DFT results

compound & system & functional & remark & molecular adsorption energy, E(surface + molecule) − E(surface) − E(molecule) [eV] \\
\hline
α-cristobalite SiO2(101) with 4.9 single silanols per nm² & MoO2Cl2 adsorbed on a full inhibitor layer of (dimethylamino)trimethylsilane (bound by SiMe3(NMe2) + H* → SiC3H9* + C2H7N; 2.5 per nm²), less one molecule per cell,, 1.63 nm² cell & rev-vdW-DF2//r2SCAN+rVV10 & not checked against measurements & -0.58 \\
amorphous Al2O3 with 7.2 OH per nm² & imidazole adsorbed, 1.11 nm² cell & r2SCAN+rVV10 & not checked against measurements; one patch of a glass that a learned potential made; the slab has a lower form & -1.55 \\
clean (0001) surface of ruthenium & HfI4 adsorbed, surface cell area 1.01 nm² & rev-vdW-DF2//r2SCAN+rVV10 & this method missed its lab check on desorption & -5.01 \\
amorphous HfO₂ with 6.7 × 10¹⁴ F atoms/cm² & aniline adsorbed, surface cell area 1.19 nm² & HSE06-D3(BJ)//r2SCAN+rVV10 & not checked against measurements; includes a rearrangement of the surface; one patch of a glass that a learned potential made; the slab has a lower form & -1.63 \\
amorphous Si₃N₄ with 4.3 NH₂ and 4.3 NH per 100 Å² of surface & tricarbonyl(1,3-cyclohexadiene)ruthenium adsorbed on a full inhibitor layer of acetylacetone (enol) (bound by Hacac + NH2* → C5H7O2* + NH3; 3.4 per nm²), surface cell area 1.16 nm² & HSE06-D3(BJ)//r2SCAN+rVV10 & not checked against measurements; one patch of a glass that a learned potential made; the slab has a lower form & -0.62 \\
clean (110) surface of molybdenum & Mo(CO)6 adsorbed on a full inhibitor layer of 2,2,6,6-tetramethyl-3,5-heptanedione (enol) (bound by Hthd → C11H19O2* + ½ H2; 1.3 per nm²), less one molecule per cell,, surface cell area 1.54 nm² & rev-vdW-DF2//r2SCAN+rVV10 & not checked against measurements; the adsorbed molecule has taken so much charge that it has all but reacted & -4.74 \\
clean (110) surface of tungsten & tetrakis(dimethylamido)hafnium adsorbed on a full inhibitor layer of butyl(dimethylamino)dimethylsilane (bound by SiMe2(nBu)(NMe2) → SiC8H20N* + ½ H2; 2.0 per nm²), surface cell area 1.48 nm² & optB88-vdW//r2SCAN+rVV10 & not checked against measurements & -1.21 \\
bare TiN(100) surface & tetrakis(dimethylamido)hafnium adsorbed on a full inhibitor layer of bis(dimethylamino)dimethylsilane (bound by SiMe2(NMe2)2 → SiC4H12N* + C2H6N*; 1.1 per nm²), surface cell area 1.78 nm² & r2SCAN+rVV10 & not checked against measurements & -0.86 \\